Simulation summary

Ru (0001), bare, reaction HfI4 → HfI3* + I* at a full inhibitor layer of aniline (bound by aniline → C6H6N* + ½ H2; 1.9 per nm²), cell footprint 1.57 nm², gas pressure set to 10 Pa
functional: transition-state theory on optB88-vdW//r2SCAN+rVV10
remark: not checked against measurements; an unconfirmed saddle; the inhibitors move aside, over an unknown barrier; with estimated vibrations
lg(k_rev/s⁻¹), T = 250 °C: 11.8
log10 of the fraction of impinging molecules that react at 250 °C: 0.0

W (110), bare, reaction C5H14NSi* + NH3 → SiMe3(NMe2) + NH2* at a full inhibitor layer of (dimethylamino)trimethylsilane (bound by SiMe3(NMe2) → SiC5H14N* + ½ H2; 2.0 per nm²), cell footprint 1.48 nm², gas pressure set to 10 Pa
functional: transition-state theory on rev-vdW-DF2//r2SCAN+rVV10
remark: r2SCAN+rVV10 missed its lab check on layers' densities and losses
lg(k_rev/s⁻¹), T = 250 °C: -2.4
EA (Arrhenius) for volatile product desorption at 250 °C: 0.69 eV
250 °C desorption rate constant of the gaseous product, as log10(k/s⁻¹): 12.1
log10 of the fraction of impinging molecules that react at 250 °C: -11.6

Cu (111), bare, reaction HfCp(NMe2)3 → C11H22HfN3* + H* (by C-H scission; HfCp(NMe2)3 = (cyclopentadienyl)tris(dimethylamido)hafnium) at a full inhibitor layer of methanethiol (bound by MeSH → CH3S* + ½ H2; 6.1 per nm²), cell footprint 1.48 nm², gas pressure set to 10 Pa
functional: transition-state theory on rev-vdW-DF2//r2SCAN+rVV10
remark: not checked against measurements; other bonds change too; the inhibitors move aside, over an unknown barrier; with estimated vibrations
lg(k_rev/s⁻¹), T = 250 °C: 4.4

TiN (100), bare, reaction [C2H5O]* + MoO2Cl2 → Cl* + [C2H5O]MoO2Cl at a full inhibitor layer of ethanol (bound by EtOH → C2H5O* + ½ H2; 6.7 per nm²), cell footprint 1.78 nm², gas pressure set to 10 Pa
functional: transition-state theory on rev-vdW-DF2//r2SCAN+rVV10
remark: not checked against measurements; with estimated vibrations
lg(k_rev/s⁻¹), T = 400 °C: 9.5
log10 of the fraction of impinging molecules that react at 400 °C: -15.9

bare Mo(110), reaction MoO2Cl2 → MoOCl2* + O* at a full inhibitor layer of butanal (bound by butanal → C4H7O* + ½ H2; 5.9 per nm²), less one molecule per cell,, 1.54 nm² cell, gas at 10 Pa
functional: transition-state theory on optB88-vdW//r2SCAN+rVV10
remark: not checked against measurements; a higher saddle may lie on the way; the inhibitors move aside, over an unknown barrier; with estimated vibrations
lg(k_rev/s⁻¹), T = 400 °C: 6.5
log10 of the fraction of impinging molecules that react at 400 °C: 0.0

amorphous SiO2 with 4.1 OH per nm², reaction O-H* + MoOCl4 → O-MoOCl3* + HCl at a full inhibitor layer of bis(dimethylamino)dimethylsilane (bound by SiMe2(NMe2)2 + H* → SiC4H12N* + C2H7N; 2.1 per nm²), less one molecule per cell,, 1.45 nm² cell, gas at 10 Pa
functional: transition-state theory on rev-vdW-DF2//r2SCAN+rVV10
remark: not checked against measurements; one patch of a glass that a learned potential made; the reference layer relaxed to a lower form; the slab has a lower form; with estimated vibrations
lg(k_rev/s⁻¹), T = 400 °C: 8.6
log10 of the fraction of impinging molecules that react at 400 °C: -6.5

amorphous HfO2 with 6.7 OH per nm², reaction O-H* + Hf(MeCp)2Me(OMe) → O-Hf(MeCp)2Me* + MeOH (Hf(MeCp)2Me(OMe) = methoxo(methyl)bis(methylcyclopentadienyl)hafnium) at a full inhibitor layer of bis(dimethylamino)dimethylsilane (bound by SiMe2(NMe2)2 + H* → SiC4H12N* + C2H7N; 1.7 per nm²), 1.19 nm² cell, gas at 10 Pa
functional: transition-state theory on ωB97M-V//r2SCAN+rVV10
remark: not checked against measurements; a product has no bond to the surface, and might desorb; a surface atom is drawn up, over an unknown barrier; from a constrained structure, not a true saddle; one patch of a glass that a learned potential made; with estimated vibrations
lg(k_rev/s⁻¹), T = 250 °C: 7.9

amorphous Al₂O₃ with 7.2 OH/nm², reaction O-H* + SiH4 → O-SiH3* + H2, cell footprint 1.11 nm², gas pressure set to 10 Pa
functional: transition-state theory on rev-vdW-DF2//r2SCAN+rVV10
remark: this method missed its lab check on sticking probabilities; a higher saddle may lie on the way; an unconfirmed saddle; an upper limit; from a constrained structure, not a true saddle; one patch of a glass that a learned potential made; other bonds change too; the slab has a lower form
lg(k_rev/s⁻¹), T = 250 °C: 1.3
log10 of the fraction of impinging molecules that react at 250 °C: -7.0

amorphous Ta₂O₅ with 4.7 OH/nm², reaction [C2H5O]* + HfCl4 → Cl* + [C2H5O]HfCl3 at a full inhibitor layer of ethanol (bound by EtOH + OH* → C2H5O* + H2O; 4.7 per nm²), cell footprint 1.27 nm², gas pressure set to 10 Pa
functional: transition-state theory on HSE06-D3(BJ)//r2SCAN+rVV10
remark: not checked against measurements; from a constrained structure, not a true saddle; in the adsorbed product the ligand only bridges to the surface; one patch of a glass that a learned potential made; the products lie above the transition state; the slab has a lower form; the top may be a constrained point on the way into the layer; with estimated vibrations
lg(k_rev/s⁻¹), T = 250 °C: 3.8